At the SOGGA level, Ba2LaAsO6 in No. 225 shows a Poisson's ratio (Hill average) of 0.307, a longitudinal speed of sound in a polycrystal of 5.822 km/s, a transverse speed of sound in a polycrystal of 3.074 km/s and an elastic Debye temperature of 418.9 K.
According to PET-OMAD-S (machine-learned potential), PbGeSi4 in P3m1 (remark: without LO-TO splitting) has a top optical phonon of 471 cm⁻¹.
According to DFT (r2SCAN), ZrTiV2N2 in Pm has a density of states within about 0.2 eV of the Fermi level of 0.504 states/eV per atom, a Drude plasma energy (mean over directions) of 2.582 eV and a resistivity times mean free path, ρλ (mean over directions) of 19.34 10⁻¹⁶ Ω m².
At the PET-MAD-S 1.6 (machine-learned potential) level, Mg2CdZnSe4 in Amm2 shows a volume of 26.0 Å³ per atom.